Crystal	Space group	Case	Functional	Remark	Result	observed
orthorhombic Sc$_3$NiZn$_2$	Cmmm	(010) facet, d$_{slab}$ = 20.6 Å	rVV10	-	electronic DOS in a window of about ±0.2 eV centered on the Fermi energy 0.855 states/eV per atom	-
triclinic Cu$_2$C$_3$S$_3$	P$\bar{1}$	Sb at the C position (site 1 of 3), on 1 of 12 sublattice sites	r2SCAN meta-GGA	-	electronic DOS in a window of about ±0.4 eV centered on the Fermi energy 0.268 states/eV per atom	-
orthorhombic YScPd	Pnma	(001) facet, d$_{slab}$ = 16.6 Å	MACE-MPA-0 (machine-learned potential)	-	surface energy per unit area 0.98 J m-2	-
orthorhombic ordered Mg$_{0.75}$Cd$_{0.25}$O	Cmmm	Hg at the Cd position, on 1 of 4 sublattice sites	HSE06 hybrid DFT	-	substitutional energy 2.37 eV	-
MgZnO2	Pmma	(100) surface, 10.6 Å film	vdW-DF2	-	computed band gap 2.32 eV	Mg0.5Zn0.5O (alloy): band gap 4.5 eV (film)
orthorhombic Ti$_5$Pd	Cmmm	W at the Ti position (site 2 of 3), on 1 of 20 sublattice sites	SOGGA	-	electronic DOS in a window of about ±0.4 eV centered on the Fermi energy 1.432 states/eV per atom	-
trigonal Al$_2$B$_2$P$_3$As	P3m1	(11$\bar{2}$0) facet, d$_{slab}$ = 5.3 Å	HSE06 hybrid DFT	-	average nearest-neighbour interatomic distance 2.089 Å; geometric slab thickness excluding atomic radii 4.636 Å; smallest interatomic separation 1.906 Å	-
rhombohedral Mg$_2$Cd$_3$SeTe$_4$	R3m	(11$\bar{2}$0) facet, d$_{slab}$ = 6.8 Å	HSE06 hybrid DFT	-	surface energy per unit area 0.30 J m-2	-
rhombohedral Sb$_3$Se$_4$	R$\bar{3}$m	neutral Se vacancy (6-fold site), 49-atom supercell	r²SCAN+D3(BJ)	-	electronic DOS in a window of about ±0.4 eV centered on the Fermi energy 0.239 states/eV per atom	-
triclinic Ga$_3$PAsSb	P1	neutral P vacancy (site 1 of 2), 24-site supercell, all Δμ = 0 relative to the elemental phases	PET-MAD-S 1.6 (machine-learned potential)	-	ΔE$_f$ 3.60 eV	-
monoclinic CaLaCuTe$_3$	P2$_1$/m	(010) facet, d$_{slab}$ = 4.3 Å	HSE03	doubtful: it includes the strain energy of another functional's geometry	surface energy per unit area 0.39 J m-2	-
hexagonal americium(III) chloride	P6$_3$/m	(0001) facet, d$_{slab}$ = 8.2 Å	r2SCAN meta-GGA	-	maximum local spin moment 6.109 μB	-